compound	system	functional	remark	result
aqueous H₂O₂/H₃O⁺ oxidation of the Ge-Si bond in the SiGe model cluster GeH₂(SiH₃)-SiH₃	one-step oxidation mechanism, with 3 additional explicit waters, etchant as a preformed complex at 1 M	ωB97M-V/SMD//B3LYP-D4	this method missed its lab check; ωB97M-V's barriers for Ge and SiGe are far above those from measured etch rates	effective activation Gibbs energy at 25 °C (maximum rise above the lowest preceding minimum, reactants included) 130.5 kJ/mol; log10 of the Eyring rate constant per bond (s⁻¹) at 25 °C and 1 M preassociated etchant -10.1
vacant Ge site near the interface between a SiO₂ layer and the underlying Si₀.₅Ge₀.₅(001) held at the in-plane lattice constant of Si	in the Si₀.₅Ge₀.₅, 6.2 Å away from interface 2, site bonded to 2 germanium and 2 silicon atoms	TASK	one site in one model; one charge is only metastable; a nearby site is lower; a lower state of another sort isn't counted; not converged with the cell's size; the same calculation in HSE06 missed its lab check	Fermi level position above the Si₀.₅Ge₀.₅ VBM where the stable charge state changes between -2 and -3 1.32 eV